Calculated properties

Calculations on the (110) surface of LaRhP (I41md) (5.8 Å film) with HSEsol+SOC yield an E_vac − EF of 3.37 eV.
With DFT (r2SCAN), we obtain for Bi_Cd (site 1 of 3) in Cd3Te4Zn (Pm, no. 6) (1 in 12) a unit-cell parameter a of 7.568 Å, a b of 4.526 Å, a lattice constant c of 7.959 Å, an average distance from the dopant site to its 4 nearest neighbors of 3.070 Å and a per-atom volume change ΔV/V0 of 1.743 %.
With DFT (PBEsol), we obtain for Sn_P (next to 4 Al) in Al5As4In2P3 (R3m, no. 160) (1 in 9) (remark: doubtful: it relaxed to a cell whose proportions differ from the given one's by over 8%) a substitutional energy of 2.37 eV.
With r2SCAN+D3(BJ)-ATM, we obtain for the (1 1 0) face of AlIr2SbTa2 (I-42d, no. 122) (6.4 Å film) an E_vac − EF of 4.38 eV.